DFT results

Within evGW@r²SCAN, AuSbS2 (Pnma) (at 3 GPa) is found to have a lowest photon energy hν with α ≥ 10 μm⁻¹ of 1.972 eV, a 589 nm reflectivity of 44.30 %, a 589 nm refractive index of 4.839, an Im(ñ) at 589 nm of 0.811, a 193 nm refractive index of 1.922 and an Im(ñ) at 193 nm of 2.028.
Within r2SCAN, SrAg3Al2 (P6/mmm) (-3% uniaxial deformation along [0001]) is found to have an average strain perpendicular to the loading direction of 1.314 %.